We ran r2SCAN on In2Pd8Zr [C2/m, monoclinic] and found that its 5p-projected electron count per In site in the occupied bands is 2.0 and its DOS-weighted average of E − E_F over occupied In 5p states is -3.64 eV.

We ran r²SCAN+rVV10 on La5Sb2As2 [Cmce, orthorhombic] and found that its 5d-projected electron count per La site in the occupied bands is 2.1, its 4f-projected electron count per La site in the occupied bands is 0.2, its DOS-weighted average of E − E_F over occupied La 4f states is -1.88 eV, its 5s-projected electron count per Sb site in the occupied bands is 1.5, its DOS-weighted average of E − E_F over occupied Sb 5s states is -9.20 eV and its 5p-projected electron count per Sb site in the occupied bands is 3.7.

We ran r2SCAN on Al9Pt2Sr3 [Immm, orthorhombic] and found that its 5d-projected electron count per Pt site in the occupied bands is 9.1, its DOS-weighted average of E − E_F over occupied Pt 5d states is -3.94 eV, its 3p-projected electron count per Al site in the occupied bands is 2.4 and its DOS-weighted average of E − E_F over occupied Al 3p states is -2.94 eV.

We ran r2SCAN on IrCoTiHf [F-43m, cubic] and found that its 5d-projected electron count per Hf site in the occupied bands is 3.2, its DOS-weighted average of E − E_F over occupied Hf 5d states is -3.28 eV, its 3d-projected electron count per Ti site in the occupied bands is 2.8, its DOS-weighted average of E − E_F over occupied Ti 3d states is -2.51 eV, its 3d-projected electron count per Co site in the occupied bands is 7.8 and its DOS-weighted average of E − E_F over occupied Co 3d states is -2.66 eV.

When Au5Sr6Sb [Immm, orthorhombic] is calculated with r2SCAN, the 5d-projected electron count per Au site in the occupied bands is 9.9, the DOS-weighted average of E − E_F over occupied Au 5d states is -4.50 eV, the 5s-projected electron count per Sb site in the occupied bands is 1.8, the DOS-weighted average of E − E_F over occupied Sb 5s states is -9.15 eV, the 5p-projected electron count per Sb site in the occupied bands is 4.8 and the DOS-weighted average of E − E_F over occupied Sb 5p states is -2.04 eV.

We ran r2SCAN on Cd4Sr2Ba [Immm, orthorhombic] and found that its 5p-projected electron count per Ba site in the occupied bands is 6.0, its DOS-weighted average of E − E_F over occupied Ba 5p states is -14.17 eV, its 4d-projected electron count per Cd site in the occupied bands is 10 and its DOS-weighted average of E − E_F over occupied Cd 4d states is -9.04 eV.

We ran r2SCAN on TiPt6Zn5 [C2/m] and found that its 3d-projected electron count per Ti site in the occupied bands is 2.9, its DOS-weighted average of E − E_F over occupied Ti 3d states is -3.15 eV, its 5d-projected electron count per Pt site in the occupied bands is 9.2, its DOS-weighted average of E − E_F over occupied Pt 5d states is -3.79 eV, its 3d-projected electron count per Zn site in the occupied bands is 10 and its DOS-weighted average of E − E_F over occupied Zn 3d states is -7.63 eV.

We ran r2SCAN on Al3CuIr2Zr3 [P-62m, hexagonal] and found that its 4d-projected electron count per Zr site in the occupied bands is 3.0, its DOS-weighted average of E − E_F over occupied Zr 4d states is -2.82 eV, its 5d-projected electron count per Ir site in the occupied bands is 8.0, its DOS-weighted average of E − E_F over occupied Ir 5d states is -3.27 eV, its 3d-projected electron count per Cu site in the occupied bands is 9.7 and its DOS-weighted average of E − E_F over occupied Cu 3d states is -4.13 eV.

We ran r2SCAN on FeNi2Pt9 [P4/mmm] and found that its 3d-projected electron count per Fe site in the occupied bands is 6.4, its DOS-weighted average of E − E_F over occupied Fe 3d states is -4.13 eV, its 3d-projected electron count per Ni site in the occupied bands is 8.7, its DOS-weighted average of E − E_F over occupied Ni 3d states is -1.95 eV, its 5d-projected electron count per Pt site in the occupied bands is 9.0 and its DOS-weighted average of E − E_F over occupied Pt 5d states is -3.67 eV.

When Sn3TeSe8 [R-3m] is calculated with r²SCAN+rVV10, the 5s-projected electron count per Sn site in the occupied bands is 1.3, the DOS-weighted average of E − E_F over occupied Sn 5s states is -7.95 eV, the 5p-projected electron count per Sn site in the occupied bands is 2.1, the 5s-projected electron count per Te site in the occupied bands is 2.0, the DOS-weighted average of E − E_F over occupied Te 5s states is -11.36 eV and the 5p-projected electron count per Te site in the occupied bands is 3.2.

We ran r2SCAN on InSc3O [Imma, orthorhombic] and found that its 3d-projected electron count per Sc site in the occupied bands is 1.8, its DOS-weighted average of E − E_F over occupied Sc 3d states is -1.82 eV, its 5s-projected electron count per In site in the occupied bands is 1.2, its DOS-weighted average of E − E_F over occupied In 5s states is -6.04 eV, its 5p-projected electron count per In site in the occupied bands is 2.7 and its DOS-weighted average of E − E_F over occupied In 5p states is -2.17 eV.

We ran r2SCAN on BiGaAl2O6 [C2/c] and found that its 6s-projected electron count per Bi site in the occupied bands is 1.8, its centre of gravity of the occupied Bi 6s states with respect to the top of the valence band is -8.18 eV, its 6p-projected electron count per Bi site in the occupied bands is 1.2, its centre of gravity of the occupied Bi 6p states with respect to the top of the valence band is -3.77 eV, its 4s-projected electron count per Ga site in the occupied bands is 0.5 and its centre of gravity of the occupied Ga 4s states with respect to the top of the valence band is -5.92 eV.

When RuNi3La2Si4 [P-4m2, tetragonal] is calculated with r2SCAN, the 4d-projected electron count per Ru site in the occupied bands is 7.5, the DOS-weighted average of E − E_F over occupied Ru 4d states is -2.71 eV, the 3p-projected electron count per Si site in the occupied bands is 2.9 and the DOS-weighted average of E − E_F over occupied Si 3p states is -3.40 eV.

When CsTi(SO4)2 [P-1] is calculated with r²SCAN+U, the 2p-projected electron count per O site in the occupied bands is 4.9 and the centre of gravity of the occupied O 2p states with respect to the top of the valence band is -5.02 eV.

When Ga2Zn10Mg [Fmmm, orthorhombic] is calculated with r2SCAN, the 3d-projected electron count per Zn site in the occupied bands is 10, the DOS-weighted average of E − E_F over occupied Zn 3d states is -7.98 eV, the 4s-projected electron count per Ga site in the occupied bands is 1.5, the DOS-weighted average of E − E_F over occupied Ga 4s states is -7.02 eV, the 4p-projected electron count per Ga site in the occupied bands is 3.3 and the DOS-weighted average of E − E_F over occupied Ga 4p states is -4.48 eV.

When Ag2ZrFr2Po4 [C222, orthorhombic] is calculated with r²SCAN+rVV10, the 4d-projected electron count per Zr site in the occupied bands is 2.9, the centre of gravity of the occupied Zr 4d states with respect to the top of the valence band is -1.86 eV, the 4d-projected electron count per Ag site in the occupied bands is 9.8, the centre of gravity of the occupied Ag 4d states with respect to the top of the valence band is -4.03 eV, the 6p-projected electron count per Po site in the occupied bands is 4.7 and the centre of gravity of the occupied Po 6p states with respect to the top of the valence band is -1.89 eV.